DFT results

compound & symmetry & functional & result \\
\hline
Ba$_3$EuBr$_4$F$_4$ & P4mm & r2SCAN+U & Curie temperature T$_C$ 0.064 K; magnetic transition temperature from mean-field theory (MFT) 0.24 K; Curie-Weiss temperature θ$_{CW}$ 0.24 K; width of the magnon spectrum 0.058 meV \\
EuIr$_2$B$_2$ & Fddd & r2SCAN+U & Curie temperature T$_C$ 22 K; magnetic transition temperature from mean-field theory (MFT) 31 K; Curie-Weiss temperature θ$_{CW}$ 31 K; width of the magnon spectrum 3.6 meV \\
Zr2CrPd & P4/mmm & DFT-r2SCAN & Curie temperature T$_C$ 656 K; magnetic transition temperature from mean-field theory (MFT) 921 K; Curie-Weiss temperature θ$_{CW}$ 921 K; width of the magnon spectrum 667 meV; quadratic spin-wave dispersion coefficient 1160 meV Å²; exchange constant A 7.9 pJ/m \\
ZrTi4Fe5 & P4/mmm & DFT-r2SCAN & Curie temperature T$_C$ 1200 K; magnetic transition temperature from mean-field theory (MFT) 1490 K; Curie-Weiss temperature θ$_{CW}$ 1450 K; width of the magnon spectrum 678 meV \\
CaRh2Cu4 & I4/mmm & DFT-r2SCAN & Curie temperature T$_C$ 251 K; quadratic spin-wave dispersion coefficient 821 meV Å²; exchange constant A 3.8 pJ/m \\
4H-BaRhO$_3$ & - & DFT-r2SCAN & Curie temperature T$_C$ 248 K; quadratic spin-wave dispersion coefficient 291 meV Å²; exchange constant A 1.7 pJ/m \\
BiFeSbO$_6$ & P312 & DFT-r2SCAN & Curie temperature T$_C$ 179 K; magnetic transition temperature from mean-field theory (MFT) 271 K; Curie-Weiss temperature θ$_{CW}$ 271 K \\
EuAuP & P6$_3$/mmc & r2SCAN+U & Curie temperature T$_C$ 24 K; magnetic transition temperature from mean-field theory (MFT) 26 K; Curie-Weiss temperature θ$_{CW}$ 26 K; width of the magnon spectrum 3.1 meV \\
VNi2Pd6 & C2/m & DFT-r2SCAN & Curie temperature T$_C$ 303 K; magnetic transition temperature from mean-field theory (MFT) 333 K; Curie-Weiss temperature θ$_{CW}$ 333 K; width of the magnon spectrum 147 meV \\